{"formula": "H-doped Σ3 (111)[11̄0] coherent twin grain boundary of fcc Al", "case": "solute coverage 1.21 atoms/nm²", "xc": "DFT-r2SCAN", "remark": "this method missed its lab check; the solute's site lies off the boundary plane", "segregation energy from its most stable site in bulk Al (negative if bound) (most stable site) [eV]": -0.03}